| compound | system | theory | remark | log10 of the reaction probability per collision from the gas (300 °C, if the layer doesn't block it) |
|---|---|---|---|---|
| surface reaction BH₃_ads → BH₂_ads + H_ads on Mo(110) with 6.2 × 10¹⁴ cm⁻² of preadsorbed Br | 1.12 nm² cell | harmonic transition-state theory on RPBE//rev-vdW-DF2 | any barrier to entering the layer is left out | 0.0 |
| reaction Ru(C2H5)Cp(CO)2* → Ru(cyclo[CCHCHCHCH])(C2H5)(CO)2* + H* on Ru(0001) precovered with 3.8 NH per nm² | 1.59 nm² cell | harmonic transition-state theory on RPBE//rev-vdW-DF2 | the barrier may be too high, as the path starts above the reactants' lowest state; may be too fast, as any rise to the separated fragments isn't counted | -13.4 |